Calculated properties

formula & system & theory & result \\
\hline
post-reactive complex in the gas-phase reaction of RhF6 with HCOOH to give Rh(HCOO)F5 and HF & multiplicity = 4 & ωB97X-D3(BJ) & molar entropy at 298 K and 1 bar referenced to the isolated reactants -122.8 J/(mol K); net charge of the first reactant fragment from Hirshfeld population analysis -0.39 e; fragment spin population of reactant 1 2.00 \\
encounter complex in the gas-phase protolytic reaction of Al(CH3)(NH2)2 with NH3 yielding Al(NH2)3 and CH4 & spin-zero state & ωB97X-D3(BJ) & molar entropy at 298 K and 1 bar referenced to the isolated reactants -131.7 J/(mol K); net charge of the first reactant fragment from Hirshfeld population analysis -0.28 e \\
precursor complex in the gas-phase ligand metathesis of Co(CH2CHCH2)(CO)3 with Al(CH3)3 giving Co(CH3)(CO)3 and Al(CH2CHCH2)(CH3)2 & spin-zero state & ωB97X-D3(BJ) & molar entropy at 298 K and 1 bar referenced to the isolated reactants -189.2 J/(mol K); length of the additional Co-Al bond between the two reactants 2.90 angstrom; Co–Al Mayer BO (additional inter-reactant bond) 0.19; net charge of the first reactant fragment from Hirshfeld population analysis 0.26 e \\
an intermediate of the gas-phase oxidative addition MoHCp(CO)2 + H2 → MoH3Cp(CO)2 & singlet, with both the old and the new bonds & ωB97X-D3(BJ) & molar entropy at 298 K and 1 bar referenced to the isolated reactants -116.1 J/(mol K); net charge of the first reactant fragment from Hirshfeld population analysis -0.02 e \\